According to HSE06, Cs₂PdH₄(100) (P4₂/mnm) (9.2 Å thick film) has an electron affinity of 1.0 eV.